Computed values

With HSE06 on r2SCAN geometries, we obtain for a Ga atom (bonded to 5 O; to 4 O without the defect; 2.87 Å from the defect) at interstitial H (charge +1; as a hydroxyl; nearest metals Ga at 2.3 Å, Ga at 2.5 Å, Ga at 2.6 Å, Ga at 2.7 Å and Ga at 2.9 Å) in amorphous InGaO_x (In/Ga = 1/5) (remark: such values missed their lab check; a learned potential made the glass) a gallium-71 quadrupolar coupling C_Q of -18.0 MHz.

With r2SCAN meta-GGA, we obtain for a Ga atom (bonded to 4 O; 3.25 Å from the defect) at interstitial H (charge +1; as a hydroxyl; nearest metals Ga at 2.4 Å, Ga at 2.7 Å, Ga at 3.1 Å, Ga at 3.3 Å and Ga at 3.3 Å) in amorphous Ga2O3 (remark: such values missed their lab check; a learned potential made the glass) a gallium-71 quadrupolar coupling C_Q of 25.3 MHz and an EFG asymmetry parameter η of 0.34.

Calculations on a Ga atom (bonded to 4 O; 3.82 Å from the defect) at interstitial H (charge -1; as H on metal; nearest metals Zn at 1.6 Å, Zn at 1.8 Å, In at 2.6 Å, Ga at 3.1 Å and Ga at 3.4 Å) in amorphous indium gallium zinc oxide with an atomic ratio of In:Ga:Zn = 2:3:1 with LAK on r2SCAN geometries (remark: such values missed their lab check; a learned potential made the glass; usually not the lowest form at this charge; includes a lasting rearrangement of the glass) yield a gallium-71 quadrupolar coupling C_Q of -7.9 MHz.

Calculations on a Ga atom (with a share of the trapped electrons; neighbours O at 1.88, 1.92 and 2.06 Å; nearest metal Zn at 2.41 Å; 2.23 Å from the defect) at an O vacancy (charge 0; the missing O was bonded to 2 Ga and 2 Zn; nearest metals Zn at 2.1 Å, Ga at 2.2 Å, Ga at 2.2 Å, Zn at 2.3 Å and Ga at 3.5 Å) in amorphous GaZnO_x (Ga/Zn = 2/1) with r2SCAN meta-GGA (remark: such values missed their lab check; a learned potential made the glass) yield a gallium-71 quadrupolar coupling C_Q of 30.6 MHz and an EFG asymmetry parameter η of 0.82.

With r2SCAN with semicore states, we obtain for a Ga atom (bonded to 6 O at 1.88 to 2.31 Å) in amorphous indium gallium zinc oxide with an atomic ratio of In:Ga:Zn = 3:2:1 (melt-quench model no. 6, without defects) (remark: such values missed their lab check; a learned potential made the glass) a gallium-71 quadrupolar coupling C_Q of -27.2 MHz.

With r2SCAN with semicore states, we obtain for a Ga atom (bonded to 5 O at 1.89 to 1.98 Å) in amorphous InGaO_x (In/Ga = 1/1) (melt-quench model no. 7, without defects) (remark: such values missed their lab check; a learned potential made the glass) a gallium-71 quadrupolar coupling C_Q of 25.8 MHz.

With r2SCAN meta-GGA, we obtain for a Ga atom (bonded to 4 O; 3.42 Å from the defect) at interstitial H (charge -1; as a hydroxyl; nearest metals Ga at 2.4 Å, Ga at 2.7 Å, Ga at 2.7 Å, Zn at 2.7 Å and Zn at 2.7 Å) in amorphous indium gallium zinc oxide with an atomic ratio of In:Ga:Zn = 1:3:2 (remark: such values missed their lab check; a learned potential made the glass; metals trap two of the electrons, and in HSE06 such forms are almost never as stable as charge +1; includes a lasting rearrangement of the glass; the sign means little, as η is near 1) a gallium-71 quadrupolar coupling C_Q of -8.9 MHz and an EFG asymmetry parameter η of 0.91.

With LAK on r2SCAN geometries, we obtain for a Ga atom (with a share of the trapped electrons; neighbours O at 1.96, 1.98 and 2.01 Å; H at 1.76 Å; nearest metal Ga at 2.43 Å; 1.36 Å from the defect) at an O vacancy holding one H (charge -1; as H on metal; the missing O was bonded to 2 Ga and 1 Zn; nearest metals Ga at 1.4 Å, Ga at 2.1 Å, Zn at 2.6 Å, Ga at 2.9 Å and Ga at 3.1 Å) in amorphous indium gallium zinc oxide with an atomic ratio of In:Ga:Zn = 1:2:1 (remark: such values missed their lab check; a learned potential made the glass; it may ionize in a larger cell; metals trap two of the electrons, and in HSE06 such forms are almost never as stable as charge +1) a gallium-71 quadrupolar coupling C_Q of 15.4 MHz and an EFG asymmetry parameter η of 0.66.

With LAK on r2SCAN geometries, we obtain for a Ga atom (bonded to 4 O; 3.22 Å from the defect) at an O vacancy holding one H (charge +1; as H on metal; the missing O was bonded to 1 In and 2 Ga; nearest metals Ga at 1.7 Å, In at 2.0 Å, Ga at 2.6 Å, Ga at 3.3 Å and In at 3.4 Å) in amorphous In-Ga oxide (In:Ga = 1:2) (remark: such values missed their lab check; a learned potential made the glass) a gallium-71 quadrupolar coupling C_Q of 11.4 MHz.

Calculations on a Ga atom (bonded to 4 O; 3.28 Å from the defect) at an O vacancy holding two H (charge +2; as one H on metal and a hydroxyl; the missing O was bonded to 2 Ga and 1 Zn; nearest metals Ga at 1.5 Å, Zn at 2.4 Å, Ga at 2.5 Å, Zn at 3.1 Å and Zn at 3.3 Å) in amorphous Ga-Zn oxide (Ga:Zn = 1:1) with HSE06 on r2SCAN geometries (remark: such values missed their lab check; a learned potential made the glass) yield a gallium-71 quadrupolar coupling C_Q of 19.1 MHz.

With r2SCAN meta-GGA, we obtain for a Ga atom (bonded to 4 O; to 5 O without the defect; 3.45 Å from the defect) at interstitial H (charge +1; as a hydroxyl; nearest metals Ga at 2.3 Å, Zn at 2.4 Å, Zn at 2.8 Å, Ga at 3.0 Å and Ga at 3.3 Å) in amorphous GaZnO_x (Ga/Zn = 5/1) (remark: such values missed their lab check; a learned potential made the glass) a gallium-71 quadrupolar coupling C_Q of 31.1 MHz and an EFG asymmetry parameter η of 0.63.

Calculations on a Ga atom (bonded to 5 O; 3.52 Å from the defect) at an O vacancy (charge 0; the missing O was bonded to 2 In and 2 Ga; nearest metals Ga at 1.6 Å, In at 2.1 Å, Ga at 2.2 Å, In at 2.4 Å and Ga at 3.4 Å) in amorphous In-Ga oxide (In:Ga = 2:1) with HSE06 on r2SCAN geometries (remark: such values missed their lab check; a learned potential made the glass; the structure isn't a minimum in HSE06) yield a gallium-71 quadrupolar coupling C_Q of -15.8 MHz.